Calculated properties

optB88-vdW//r²SCAN+rVV10 run on amorphous Al2O3 surface bearing 7.2 OH groups per nm², reaction O-H* + AlMe3 → O-AlMe2* + CH4 (AlMe3 = trimethylaluminium) at a full inhibitor layer of acetic acid (bound by AcOH + OH* → C2H3O2* + H2O; 5.4 per nm²), less one molecule per cell,, 1.11 nm² periodic slab model (remark: not checked against measurements; an unconfirmed saddle; one patch of a glass that a learned potential made; the reference layer relaxed to a lower form; the slab has a lower form) finished: transition-state energy relative to the separated reactants = -0.51 eV, activation energy Ea referenced to the adsorbed state = 1.00 eV, change in transition-state energy due to the inhibitor (inhibited − uninhibited, most favorable site on each) = 0.96 eV
rev-vdW-DF2//r²SCAN+rVV10 run on amorphous SiO2 surface bearing 4.1 OH groups per nm², reaction O-[C3H9Si]* + Hf(OiPr)4 → O-Hf(OiPr)3* + [C3H9Si]OiPr (Hf(OiPr)4 = tetraisopropoxohafnium) at a full inhibitor layer of (dimethylamino)trimethylsilane (bound by SiMe3(NMe2) + H* → SiC3H9* + C2H7N; 2.8 per nm²), less one molecule per cell,, 1.45 nm² periodic slab model (remark: not checked against measurements; one patch of a glass that a learned potential made; the slab has a lower form; the top may be a constrained point on the way into the layer) finished: transition-state energy relative to the separated reactants = -0.08 eV